{"compound": "cadmoselite (CdSe)", "method": "PBEsol", "remark": "doubtful", "c-axis coefficient of thermal expansion (CTE) at 300 K [10⁻⁶/K]": 2.518, "experiment": "linear thermal expansion coefficient 2.45 10⁻⁶/K (wurtzite, along c, 300 K)"}